Calculated properties

formula & case & method & remark & bond dissociation energy at 0 K [eV] \\
\hline
gas-phase dissociation Pt(acac) → Pt + acac & acac: acetylacetonato & B2GP-PLYP-D3(BJ)//ωB97X-D3(BJ) & not checked against measurements; a ground state's spin is unsure & 2.96 \\